{"formula": "zinc-blende GaAs", "sg": "F-43m", "case": "N on As's site next to Te on As's site, charge +1, Cs symmetry", "xc": "r2SCAN meta-GGA", "⟨d(N–Ga)⟩ (defect N, 4 neighbors, 64-site cell, 1 k-point) [Å]": 2.075, "net μ_spin [Bohr magnetons]": 0}